DFT results

## Na₂HgBr₄ (#65), neutral Br vacancy (4-fold site), simulation box of 28 atoms
rMS-RPBEl results
calculated gap between filled and empty levels: 0.000 eV

## NpO2 (Fm-3m), Ta substituting for Np, 1 in 8
DFT-PBEsol results
calculated gap between filled and empty levels: 0.000 eV

## GeSSe, As at the Se position in a sheet, dopant: As, 8.33%
DFT-HSE06 results
calculated gap between filled and empty levels: 0.000 eV

## In₃Ga₄AsSb₆ (#8), neutral Ga vacancy (site 3 of 4), simulation box of 42 atoms
DFT-r2SCAN results
calculated gap between filled and empty levels: 0.000 eV